Compound, Symmetry, Method, Theoretical band-gap energy (incl. SOC) [eV]
orthorhombic strontium tantalum arsenide (Sr3TaAs4), Pnma, DFT-HSE06, 0.00
Ba12AgAu6, Im-3, DFT-r2SCAN, 0.00
CsPt(PO4)2, R-3, DFT-r2SCAN, 0.00
MgPt3Si2, C2/m, DFT-r2SCAN, 0.00
orthorhombic Ba-Bi compound BaBi5, Cmmm, r²SCAN+rVV10, 0.00
monoclinic palladium bismuth selenide (Pd8Bi2Se), C2/m, DFT-HSE06, 0.00
trigonal CmCuZnP2, P3m1, DFT-r2SCAN, 0.00
orthorhombic Pd-Au-Sn compound Pd6Au5Sn, Immm, DFT-r2SCAN, 0.00
CaHgGe, P63mc, DFT-HSE06, 0.00
monoclinic palladium platinum antimonide (PdPt3Sb2), C2/m, DFT-HSE06, 0.00
Hf3CS3, P21/m, DFT-HSE06, 0.00
La2AgAuSn2, P3m1, DFT-HSE06, 0.00
monoclinic Ca-Pt-Ga compound Ca2PtGa2, C2/m, DFT-r2SCAN, 0.00
cubic WTeS, F-43m, DFT-r2SCAN, 0.00
tetragonal Y-Ti-Ir-Al compound YTiIr2Al, I-4m2, DFT-r2SCAN, 0.00
monoclinic Ba-Pd-Bi compound BaPd2Bi2, P2_1/m, DFT-HSE06, 0.00